First-principles data

MS-PBEl gives a substitutional lithium impurity at the gallium site (9-fold site) in intermetallic LaPt6Ga4 (P-6m2) (1-in-12 replacement) an average DOS within approximately ±0.4 eV of the Fermi level of 0.393 states/eV per atom.
PBEsol predicts that intermetallic CrPd6Ru2 (Immm) (remark: doubtful) has an average DOS within approximately ±0.4 eV of the Fermi level of 1.232 states/eV per atom, a spin polarization near the Fermi level of 16.41 % and a max. atomic spin moment m_s of 2.377 μB.
r2SCAN predicts that a neutral copper monovacancy in intermetallic Rh3CuAl4 (Pmmm) (calculated in a cell of 32 atoms) has an average DOS within approximately ±0.4 eV of the Fermi level of 0.349 states/eV per atom.
PBEsol predicts that a neutral carbon monovacancy in iron nickel indium carbide (FeNi2InC) (P4/mmm) (calculated in a cell of 30 atoms) (remark: not the ground state; doubtful) has an average DOS within approximately ±0.4 eV of the Fermi level of 0.641 states/eV per atom, a spin polarization near the Fermi level of 0.02 %, a cell spin magnetic moment of 0.468 μB and a max. atomic spin moment m_s of 1.252 μB.
AM05 gives a (010)-oriented surface of scandium bismuth sulfide (ScBiS2) (C2/c) (film thickness 3.6 Å) (remark: doubtful) an average DOS within approximately ±0.4 eV of the Fermi level of 0.392 states/eV per atom.
r2SCAN+rVV10 gives Hf substituting for Sc in MgY2ScC (P4/mmm) (1 in 6) an average DOS within approximately ±0.4 eV of the Fermi level of 0.772 states/eV per atom.
PBEsol gives a substitutional antimony impurity at the germanium site in Si4C3Ge (Amm2) (1-in-4 replacement) an average DOS within approximately ±0.4 eV of the Fermi level of 0.108 states/eV per atom.
r2SCAN+D3(BJ) predicts that Bi substituting for Nb in 1T-NbTe2 (P-3m1) (11.1% Bi) (remark: doubtful: the cells may differ in a second way, such as a distortion that only some of them made, so their differences needn't come from the stated change) has an average DOS within approximately ±0.4 eV of the Fermi level of 0.490 states/eV per atom.